Simulation summary

titanium disilicide (space group Fddd), 1/2[01-1](011) slip, spacing of the two atomic layers either side of the cut: 2.08 Å, lattice constants in the order b < a < c; r²SCAN; length of the slip vector, b 4.885 Å
ruthenium (space group P63/mmc), 1/3[-12-10](10-10) slip, 3% out-of-plane compression, with work against the resulting constant stress counted in the energy; r²SCAN; length of the slip vector, b 2.704 Å
molybdenum disilicide (space group I4/mmm), slip along [100] on the (011) plane, interlayer distance across the slip plane: 0.98 Å; r²SCAN; length of the slip vector, b 3.202 Å
Cu (space group Fm-3m), slip by 1/6[11-2] on (111), under 3% tensile strain along the plane's normal, counting the work against that constant stress; r²SCAN; length of the slip vector, b 1.460 Å
Si (space group Fd-3m), slip by 1/2[1-10] on (111), in the shuffle set, with 10×10²⁰ free electrons per cm³; r²SCAN; length of the slip vector, b 3.850 Å
tantalum (space group Im-3m), 1/2[1-11](110) slip, ε_zz = +3% (z ∥ plane normal), enthalpy at the corresponding fixed σ_zz; r²SCAN; length of the slip vector, b 2.862 Å
ZnO (space group P63mc), slip by 1/3[1-100] on (0001), in the glide set, with 10×10²⁰ free holes per cm³; r²SCAN; length of the slip vector, b 1.868 Å
SiC (space group P63mc), slip by 1/3[1-100] on (0001), 6H polytype, in the glide set, under 2% tensile biaxial strain in the plane; r²SCAN; length of the slip vector, b 1.813 Å
carbon (space group Fd-3m), 1/6[11-2](111) slip, glide-set plane neighbouring an intrinsic fault, as for twin growth; r²SCAN; length of the slip vector, b 1.453 Å
aluminum nitride (space group P63mc), 1/3[-12-10](10-10) slip, slip plane between atomic planes 1.79 Å apart, n = 2×10²⁰ cm⁻³; r²SCAN; length of the slip vector, b 3.107 Å
GaAs (space group P63mc), slip by 1/3[2-1-10] on (0001), in the shuffle set; r²SCAN; length of the slip vector, b 3.994 Å
boron nitride (space group F-43m), 1/6[11-2](111) slip, glide-set plane neighbouring an intrinsic fault, as for twin growth; r²SCAN; length of the slip vector, b 1.474 Å